First-principles data

With HSE06 hybrid DFT, we obtain for palladium on the tantalum site (Pd_Ta) in ferroelectric lithium tantalate (space group R3c) (remark: a charge may not be stable) a 0–0 transition energy for hole capture starting from charge state -2 of 3.09 eV, a relaxation energy for hole capture in charge state -2 of 1.14 eV, a mean energy of the phonons coupled to hole capture by a centre of charge -2 of 79 meV, a Huang–Rhys factor S (lower bound, hole capture, q = -2) of 14.5, a classical energy barrier for hole capture by multiphonon emission at charge -2 of 0.82 eV and a photoluminescence peak energy for radiative recombination of a valence-band hole with the defect in charge state -2 of 1.94 eV. With HSE06 hybrid DFT, we obtain for arsenic on the sulfur site (As_S) in cubic ordered ZnSe₀.₂₅S₀.₇₅ (space group P4̄3m) (alloy with ordered site occupancies) (remark: not checked against measurements) a 0–0 transition energy for electron capture starting from charge state 0 of 2.01 eV, a lattice reorganization energy λ (e⁻ capture, initial q = 0) of 0.49 eV, an average vibrational quantum for electron capture by a centre of charge 0 of 25 meV, a HR factor S, lower limit (e⁻ capture, charge state 0) of 19.2, a classical barrier height E_b for radiationless electron capture at defect charge 0 of 1.19 eV and a luminescence band maximum for radiative capture of an electron by the defect with charge 0 of 1.52 eV. With r2SCAN with HSE06 band edges, we obtain for Ir on Zn's site in wurtzite ZnO (space group P63mc) a 0–0 transition energy for hole capture starting from charge state +1 of 1.57 eV, a relaxation energy for hole capture in charge state +1 of 0.89 eV, a mean energy of the phonons coupled to hole capture by a centre of charge +1 of 53 meV, a Huang–Rhys factor S (lower bound, hole capture, q = +1) of 16.8, a classical energy barrier for hole capture by multiphonon emission at charge +1 of 0.13 eV and an emission linewidth at 300 K for hole capture by the +1 charge state of 0.58 eV. With HSE06 hybrid DFT, we obtain for vanadium on the aluminum site in monoclinic YAl₃N₄ (space group Cm) (ordered compound, not a random alloy, Wyckoff site 2a, 4 × N at d_avg = 1.95 Å) (remark: this method missed its lab check on levels) a 0–0 transition energy for hole capture starting from charge state 0 of 1.90 eV, a relaxation energy for hole capture in charge state 0 of 0.78 eV, a mean energy of the phonons coupled to hole capture by a centre of charge 0 of 79 meV, a Huang–Rhys factor S (lower bound, hole capture, q = 0) of 9.8, a classical energy barrier for hole capture by multiphonon emission at charge 0 of 0.40 eV and a photoluminescence peak energy for radiative recombination of a valence-band hole with the defect in charge state 0 of 1.12 eV.